First-principles data

With HSE06 hybrid DFT, we obtain for the La–La complex (La_{Hf}–La_{Hf}) in ferroelectric orthorhombic HfO2 (charge -1, spin 1/2, about C1 symmetry) (remark: this charge is never the stable one; the defect's images may have set the spin's place; the electron may be partly the host's own) a net unpaired spin on all hafnium atoms combined of -0.04 electrons, a net unpaired spin on all lanthanum atoms combined of 0.01 electrons and a net unpaired spin on all oxygen atoms combined of 1.03 electrons. With HSE06 hybrid DFT, we obtain for the Y–Si complex (Y_{Hf}–Si_{Hf}) in zircon-type HfSiO4 (charge 0, spin 1/2, about Cs symmetry) (remark: a lower, rearranged state exists) a net unpaired spin on all hafnium atoms combined of 0.00 electrons, a net unpaired spin on all oxygen atoms combined of 1.01 electrons, a net unpaired spin on all silicon atoms combined of -0.01 electrons and a net unpaired spin on all yttrium atoms combined of -0.01 electrons. With r²SCAN on HSE06 geometries, we obtain for Sr on Hf's site next to W on Hf's site in HfZrO4 (Pc) (polar orthorhombic phase, Hf and Zr in alternate (001) planes, charge +1, spin 1/2, about C1 symmetry) (remark: this charge is never the stable one) a net unpaired spin on all hafnium atoms combined of -0.02 electrons, a net unpaired spin on all oxygen atoms combined of 1.00 electrons, a net unpaired spin on all strontium atoms combined of 0.02 electrons, a net unpaired spin on all tungsten atoms combined of 0.00 electrons and a net unpaired spin on all zirconium atoms combined of -0.01 electrons.